MoHC2O3Cl6 in P-1 was studied in r2SCAN+U+rVV10, where its other spins edge below the valence band top equals 0.55 eV and its other spins edge above the conduction band bottom equals 0.10 eV.

HfMoO6Ta in P-31c, No. 163 was studied in r2SCAN+U, where its field gradient Vzz (O) equals 4.21 ×10²¹ V/m², its field gradient's asymmetry (O) equals 0.47, its quadrupole coupling size (O) equals 2.60 MHz and its highest NQR line (O) equals 0.751 MHz.

Within HSE06, Ba3Fe2InO8 in P-3m1, No. 164 is found to have a calculated least direct gap of 0.29 eV.

NPd2Y6 in P21/c, No. 14 was studied in r2SCAN, where its resistivity times mean free path along worst axis equals 36.0 ×10⁻¹⁶ Ω m² and its spin polarisation of current equals -15 %.

AuCrCuMn in I-4m2, No. 119 was studied in r2SCAN, where its interband ε2 (0.5 eV) equals 13, its interband ε2 (0.75 eV) equals 8.6, its interband ε2 (1 eV) equals 15, its interband ε2 (1.25 eV) equals 22, its interband ε2 (1.5 eV) equals 21 and its interband ε2 (2 eV) equals 19.

Within r2SCAN, Cs2KCa2Cl7 in I4/mmm is found to have a r2SCAN gap without the coupling of 5.79 eV.

La3RhO6 in R-3 was studied in HSE06, where its calculated least direct gap equals 3.31 eV and its calculated band gap with spin-orbit coupling equals 3.22 eV.

Ba2PtPuO6 in C2/m was studied in r2SCAN, where its hole mass (along c) equals 0.40 m_e and its hole mass (along b) equals 0.73 m_e.